According to r²SCAN+D3(BJ), Sn incorporated on the Hf sublattice (Sn_Hf) (10-fold site) in Hf3Te2 [I4/mmm] (1 out of 15) has a substitutional energy of 1.08 eV.
At the PBEsol level, Cl incorporated on the S sublattice (Cl_S) in Ag2HgGeSTe3 [Cm] (1 out of 4) (remark: doubtful) shows a substitutional energy of -0.02 eV.
According to SevenNet-l3i5 (machine-learned potential), substitutional S (S_C) in 3R graphite (C) (1 out of 64) (remark: doubtful: it includes the strain energy of another functional's geometry) has a substitutional energy of 3.07 eV.
According to LDA, Sb incorporated on the Cd sublattice (Sb_Cd) in CdB2GeO6 [R-3] (1 out of 4) (remark: doubtful: it includes the strain energy of another functional's geometry) has a substitutional energy of 3.17 eV.
At the SevenNet-0 (machine-learned potential) level, Ir incorporated on the Ti sublattice (Ir_Ti) in tistarite (Ti2O3) (1 out of 16) shows a substitutional energy of 5.53 eV.
At the r²SCAN+D3(BJ)-ATM level, Mg incorporated on the In sublattice (Mg_In) (6-fold site) in Sr2In [P31m] (1 out of 9) shows a substitutional energy of 1.52 eV.
According to r2SCAN, Cu incorporated on the Sn sublattice (Cu_Sn) (site 1 of 2) in PbSn3Te4 [Cmmm] (1 out of 12) has a substitutional energy of 0.73 eV.
At the PET-OMat-S (machine-learned potential) level, Ni substituting for Ru in RuFeIr6 [P4/mmm] (1 in 4) shows a substitutional energy of 0.36 eV.
According to HSE06+D3(BJ), Mo incorporated on the W sublattice (Mo_W) (next to 2 S and 4 Se) in TaW3S5Se3 [Pm] (1 out of 6) (remark: doubtful: the cells may differ in a second way, such as a distortion that only some of them made, so their differences needn't come from the stated change) has a substitutional energy of -0.37 eV.
According to rev-vdW-DF2, Sb incorporated on the Te sublattice (Sb_Te) (site 4 of 5) in HfSeTe [Cm] (1 out of 10) (remark: doubtful: it includes the strain energy of another functional's geometry) has a substitutional energy of 1.33 eV.
According to r²SCAN+D3(BJ), Bi incorporated on the Te sublattice (Bi_Te) (site 1 of 3) in Ag2SnTe3 [Fdd2] (1 out of 12) has a substitutional energy of 0.73 eV.
According to PET-MAD-S 1.6 (machine-learned potential), substitutional Pb (Pb_Ge) (site 1 of 2) in ST12 Ge (1 out of 48) has a substitutional energy of 0.82 eV.
According to HSE06, Ga incorporated on the Cd sublattice (Ga_Cd) (site 1 of 4) in Mg3Cd4S6Se [Cm] (1 out of 8) has a substitutional energy of 1.32 eV.
According to optB88-vdW, Mo incorporated on the Au sublattice (Mo_Au) in Nb3Au2 [I4/mmm] (1 out of 10) (remark: doubtful: it includes the strain energy of another functional's geometry) has a substitutional energy of 1.28 eV.
At the PBEsol level, Ga incorporated on the Au sublattice (Ga_Au) in AuCu [Pmma] (1 out of 16) shows a substitutional energy of -0.31 eV.
At the PBEsol level, Te incorporated on the As sublattice (Te_As) (site 2 of 2) in In4As3Sb [P-4m2] (1 out of 12) (remark: doubtful) shows a substitutional energy of -0.07 eV.
At the SCAN+rVV10 level, Ge substituting for Te in AgAlTe2 [I-42d] (1 in 16) (remark: doubtful: it includes the strain energy of another functional's geometry) shows a substitutional energy of 2.07 eV.
According to MACE-MPA-0 (machine-learned potential), S incorporated on the O sublattice (S_O) (6-fold site) in hexagonal La2O3 [P-3m1] (1 out of 18) has a substitutional energy of 2.21 eV.
According to PBEsol, Ag incorporated on the W sublattice (Ag_W) in β-WB [Cmcm] (1 out of 14) has a substitutional energy of 3.02 eV.
According to PBEsol, Mg substituting for Si (site 3 of 4) in SiGe [R3] (1 in 24) has a substitutional energy of 1.50 eV.
According to r2SCAN, Fe incorporated on the Ir sublattice (Fe_Ir) (next to 7 Ir and 5 Ti) in TiIr2 [C2/m] (1 out of 24) has a substitutional energy of 1.06 eV.
According to r2SCAN, Ru incorporated on the Pd sublattice (Ru_Pd) in PdSe2 [Pbca] (1 out of 8) has a substitutional energy of -0.45 eV.
According to PBEsol, Ag incorporated on the Rh sublattice (Ag_Rh) in L12 TiRh3 (1 out of 24) has a substitutional energy of 1.03 eV.
At the PBEsol level, Zr incorporated on the W sublattice (Zr_W) in WTi2VC4 [R-3m] (1 out of 4) shows a substitutional energy of -1.29 eV.
According to MACE-MPA-0+D3(BJ) (machine-learned potential), I incorporated on the Se sublattice (I_Se) (7-fold site) in Rb2SrSn2Se4 [C2/m] (1 out of 12) has a substitutional energy of 0.16 eV.
At the r²SCAN-L level, Ag incorporated on the Zn sublattice (Ag_Zn) in CaScZn4 [F-43m] (1 out of 16) (remark: doubtful: it includes the strain energy of another functional's geometry) shows a substitutional energy of 0.24 eV.
At the HSE06 level, Ni incorporated on the Sn sublattice (Ni_Sn) in Sr2PbO4-type Cd2SnO4 (1 out of 4) shows a substitutional energy of 3.60 eV.
According to r2SCAN, Ag incorporated on the Si sublattice (Ag_Si) in TiSi2 [P3212] (1 out of 18) has a substitutional energy of 2.51 eV.
According to r2SCAN, Sb substituting for Nb (site 5 of 5) in Nb5CrCN5 [Pm] (1 in 10) (remark: not the ground state) has a substitutional energy of 5.97 eV.
At the r²SCAN+D3(BJ)-ATM level, Se substituting for S (site 4 of 4) in Sc5S7 [C2/m] (1 in 21) shows a substitutional energy of 0.65 eV.
At the PBEsol level, P incorporated on the Si sublattice (P_Si) in Sc2SiTe [R-3m] (1 out of 7) shows a substitutional energy of -2.04 eV.
At the rev-vdW-DF2 level, Zn incorporated on the Hg sublattice (Zn_Hg) in HHgOF [P212121] (1 out of 8) (remark: doubtful: it includes the strain energy of another functional's geometry) shows a substitutional energy of -2.37 eV.